First-principles data

Sn5O25P6 (R-3, rhombohedral), 119Sn Mössbauer spectrum / DFT (r2SCAN) / mean isomer shift δ with respect to CaSnO3 or SnO2: -0.13 mm/s
Sr3GaAlSn2 (Imm2), 119Sn Mössbauer spectrum / DFT (r2SCAN) / mean isomer shift δ with respect to CaSnO3 or SnO2: 1.84 mm/s
Sn4Zn4Y3 (Immm, orthorhombic), 119Sn Mössbauer spectrum / DFT (r2SCAN) / mean isomer shift δ with respect to CaSnO3 or SnO2: 1.66 mm/s
CaCu6Sn6 (Immm), 119Sn Mössbauer spectrum / DFT (r2SCAN) / mean isomer shift δ with respect to CaSnO3 or SnO2: 2.18 mm/s
Sn5Rh3Ho2 (Cmc2_1, orthorhombic), 119Sn Mössbauer spectrum / DFT (r2SCAN) / mean isomer shift δ with respect to CaSnO3 or SnO2: 1.78 mm/s
Sn9In2Sr3 (Immm, orthorhombic), 119Sn Mössbauer spectrum / DFT (r2SCAN) / mean isomer shift δ with respect to CaSnO3 or SnO2: 2.58 mm/s
Sn5O6 (P2_1/c, monoclinic), 119Sn Mössbauer spectrum / r²SCAN+rVV10 / mean isomer shift δ with respect to CaSnO3 or SnO2: 2.08 mm/s
Sn5Rh6Ca3 (Pmmn, orthorhombic), 119Sn Mössbauer spectrum / DFT (r2SCAN) / mean isomer shift δ with respect to CaSnO3 or SnO2: 1.79 mm/s
Sn3PdY3 (C2/m, monoclinic), 119Sn Mössbauer spectrum / DFT (r2SCAN) / mean isomer shift δ with respect to CaSnO3 or SnO2: 1.80 mm/s
FeSn (Pmma), 119Sn Mössbauer spectrum / DFT (r2SCAN) / mean isomer shift δ with respect to CaSnO3 or SnO2: 2.23 mm/s
Pd2Pt4Sn (P1), 119Sn Mössbauer spectrum / DFT (r2SCAN) / mean isomer shift δ with respect to CaSnO3 or SnO2: 1.21 mm/s
Sn4Au2Pd2Sr3 (Immm, orthorhombic), 119Sn Mössbauer spectrum / DFT (r2SCAN) / mean isomer shift δ with respect to CaSnO3 or SnO2: 1.83 mm/s